harmonic transition-state theory on rev-vdW-DF2 predicts that the decomposition of adsorbed Ti(CH3)Cl3 to adsorbed Ti(CH3)Cl2 and adsorbed Cl on silicon-terminated C54 TiSi2(111) with 17.6 preadsorbed hydrogen atoms per square nanometer (surface cell area 1.36 nm²) (remark: this method missed its lab check on clean surfaces' barriers; the surface itself rearranges; the layer rearranges into a higher form than its reference, and a lower one may exist; it may split as it lands; the layer has a lower arrangement that the search missed; the barrier may be far too high, as the path may not begin at the reactant's lowest pose; the saddle has no imaginary mode on a rigid slab; the search may have missed a lower arrangement of the layer; may include a further rebuilding of the surface; may be too fast, as any rise to the separated fragments isn't counted) has a log10(k1/s⁻¹), forward step, T = 200 °C of 3.0, a log10(k1/s⁻¹), forward step, T = 300 °C of 5.0 and a log10(k1/s⁻¹), forward step, T = 400 °C of 6.4. harmonic transition-state theory on r2SCAN+rVV10//rev-vdW-DF2 gives the dissociation of adsorbed Al(C2H5)(acac) into adsorbed Al(C2H5) and adsorbed acac on Al/Ru-terminated RuAl(110) (acac: acetylacetonate) (remark: the same calculation in rev-vdW-DF2 missed its lab check on barriers; DFT didn't follow the whole path; the slab's lower magnetic state isn't used) a log10(k1/s⁻¹), forward step, T = 200 °C of 3.3, a log10(k1/s⁻¹), forward step, T = 300 °C of 5.2, a log10(k1/s⁻¹), forward step, T = 400 °C of 6.6 and a log10 kb (s⁻¹ per site, unit coverages) at 300 °C of 10.1. harmonic transition-state theory on rev-vdW-DF2 gives the reaction Mo(C6H6)2* → Mo(cyclo[CCHCHCHCHCH])(C6H6)* + H* on Mo(110) precovered with 9.1 CO per nm² (surface cell area 1.75 nm²) (remark: this method missed its lab check on clean surfaces' barriers; the program warned about an electronic state; the barrier may be too low, as DFT didn't follow the whole path; DFT didn't follow the whole path; may be too fast, as any rise to the separated fragments isn't counted) a log10(k1/s⁻¹), forward step, T = 200 °C of 5.0, a log10(k1/s⁻¹), forward step, T = 300 °C of 6.3 and a log10(k1/s⁻¹), forward step, T = 400 °C of 7.3. harmonic transition-state theory on optB88-vdW//rev-vdW-DF2 predicts that the Ru(CO)5* + O* → Ru(CO)4* + CO2* step on the (0001) surface of Ru (remark: the same calculation in rev-vdW-DF2 missed its lab check on barriers; a ligand is bound by another atom than usual; the barrier may be far too high, as the path may not begin at the reactant's lowest pose; the path's real top is probably higher; only an estimate, as no saddle converged) has a 200 °C forward rate constant per site at unit coverages, log10(k/s⁻¹) of -4.1, a 300 °C forward rate constant per site at unit coverages, log10(k/s⁻¹) of -1.3, a 400 °C forward rate constant per site at unit coverages, log10(k/s⁻¹) of 0.7 and a log10 kb (s⁻¹ per site, unit coverages) at 300 °C of 10.0. harmonic transition-state theory on optB88-vdW//rev-vdW-DF2 predicts that the reaction Mo((CH3)3CN)2(N(CH3)2)2* → Mo(CH3C(CH2)(CH3)N)((CH3)3CN)(N(CH3)2)2* + H* on Si-terminated tetragonal MoSi2(112) precovered with 2.4 N(CH3)2 per nm² (1.65 nm² cell) (remark: the same calculation in rev-vdW-DF2 missed its lab check on clean surfaces' barriers; the layer rearranges into a higher form than its reference, and a lower one may exist; may be too fast, as any rise to the separated fragments isn't counted) has a log10(k1/s⁻¹), forward step, T = 200 °C of -6.3, a log10(k1/s⁻¹), forward step, T = 300 °C of -3.1, a log10(k1/s⁻¹), forward step, T = 400 °C of -0.9 and a log10 of the reactive sticking probability at 300 °C, assuming no blocking by the layer of -6.3. harmonic transition-state theory on rev-vdW-DF2 predicts that the splitting of Co(CO)3(NO)* into Co(CO)3* and NO* on the silicon-terminated (111) face of CoSi2 already carrying 5.4 adsorbed nitrogen atoms per square nanometer (surface cell area 1.12 nm²) (remark: this method missed its lab check on clean surfaces' barriers; the surface itself rearranges; the layer rearranges into a higher form than its reference, and a lower one may exist; the layer has a lower arrangement that the search missed; the barrier may be too high, as the path starts above the reactants' lowest state; the saddle has no imaginary mode on a rigid slab; may include a further rebuilding of the surface; the layer is metastable) has a log10(k1/s⁻¹), forward step, T = 200 °C of 5.5, a log10(k1/s⁻¹), forward step, T = 300 °C of 6.6 and a log10(k1/s⁻¹), forward step, T = 400 °C of 7.4. harmonic transition-state theory on RPBE//rev-vdW-DF2 gives the reaction Rh(C2H4)2(acac)* → Rh(C2H4)2* + acac* on Rh(111) precovered with 6.4 CH3 per nm² (1.57 nm² cell, acac: acetylacetonate) (remark: the barrier may be too high, as the path starts above the reactants' lowest state; the saddle is mainly another motion than the bond's breaking; may be too fast, as any rise to the separated fragments isn't counted; the reactant is unbound in this method, so this means little) a log10(k1/s⁻¹), forward step, T = 200 °C of -30.0, a log10(k1/s⁻¹), forward step, T = 300 °C of -23.0 and a log10(k1/s⁻¹), forward step, T = 400 °C of -18.1. harmonic transition-state theory on optB88-vdW//rev-vdW-DF2 predicts that HCHO* dissociation to CH2* and O* on the Ir(111) surface with 1.9 preadsorbed EtCp ligands per nm² (surface cell area 1.61 nm²) (remark: the same calculation in rev-vdW-DF2 missed its lab check on clean surfaces' barriers) has a log10(k1/s⁻¹), forward step, T = 200 °C of 3.7, a log10(k1/s⁻¹), forward step, T = 300 °C of 5.4 and a log10(k1/s⁻¹), forward step, T = 400 °C of 6.6. harmonic transition-state theory on r2SCAN+rVV10//rev-vdW-DF2 gives Si2H6* + Cl* → SiH3SiH2* + HCl* over the Co/Si-terminated (100) face of CoSi at an initial Cl coverage of 8.5 nm⁻² (surface cell area 1.17 nm²) (remark: the same calculation in rev-vdW-DF2 missed its lab check on clean surfaces' barriers; the surface itself rearranges; it may split as it lands; the layer rearranges into a higher form than its reference, and a lower one may exist; the slab's lower magnetic state isn't used) a 200 °C forward rate constant per site at unit coverages, log10(k/s⁻¹) of -4.7, a 300 °C forward rate constant per site at unit coverages, log10(k/s⁻¹) of -2.0 and a 400 °C forward rate constant per site at unit coverages, log10(k/s⁻¹) of -0.1. harmonic transition-state theory on rev-vdW-DF2 gives the reaction between surface-bound Ta(NH)I3 and one hydrogen adatom to give Ta(NH)I2 and HI, both adsorbed, on the N-terminated (10-11) face of epsilon-phase TaN (remark: this method missed its lab check on barriers; a pose with a barely broken bond is lower; the barrier may be far too high, as the path may not begin at the reactant's lowest pose) a 200 °C forward rate constant per site at unit coverages, log10(k/s⁻¹) of -13.0, a 300 °C forward rate constant per site at unit coverages, log10(k/s⁻¹) of -8.4 and a 400 °C forward rate constant per site at unit coverages, log10(k/s⁻¹) of -5.2. harmonic transition-state theory on rev-vdW-DF2 gives the reaction Al(C2H5)3* → Al(C2H5)2* + C2H5* on Al/Ni-terminated NiAl(110) precovered with 3.0 Me-amd per nm² (1.64 nm² cell, Me-amd: N,N'-dimethylacetamidinate) (remark: this method missed its lab check on clean surfaces' barriers; the barrier may be too high, as the path starts above the reactants' lowest state; may be too fast, as any rise to the separated fragments isn't counted) a log10(k1/s⁻¹), forward step, T = 200 °C of -9.7, a log10(k1/s⁻¹), forward step, T = 300 °C of -6.5, a log10(k1/s⁻¹), forward step, T = 400 °C of -4.3 and a log10 of the reactive sticking probability at 300 °C, assuming no blocking by the layer of -19.5. harmonic transition-state theory on rev-vdW-DF2 gives the reaction HfCpNCl* → HfCpCl* + N* on Hf/N-terminated HfN(100) (remark: this method missed its lab check on barriers) a log10(k1/s⁻¹), forward step, T = 200 °C of -15.0, a log10(k1/s⁻¹), forward step, T = 300 °C of -10.1, a log10(k1/s⁻¹), forward step, T = 400 °C of -6.7 and a log10 kb (s⁻¹ per site, unit coverages) at 300 °C of 8.5.